Computed values

TPSS run on FeCoB2 (No. 31) (remark: doubtful: the average over energy may be far from the value at the Fermi level itself, and can even change the other way) finished: degree of spin polarisation around E_F = -47.05 %
GGA-PBEsol run on Sr2ScReO6 (No. 225) (remark: doubtful) finished: degree of spin polarisation around E_F = 14.23 %, largest local spin magnetic moment μ_spin = 0.413 μB